{"compound": "NiIr₂Se₄ (nickel iridium selenide)", "space_group": "C2/m, monoclinic", "method": "DFT (r2SCAN)", "shortest distance from Ir to its first shell of neighbours [Å]": 2.464, "longest distance from Ir to its first shell of neighbours [Å]": 2.772}
{"compound": "Ir₂SbAsS₂", "space_group": "P2₁, monoclinic", "method": "hybrid DFT (HSE06)", "shortest distance from Ir to its first shell of neighbours [Å]": 2.385, "longest distance from Ir to its first shell of neighbours [Å]": 2.551}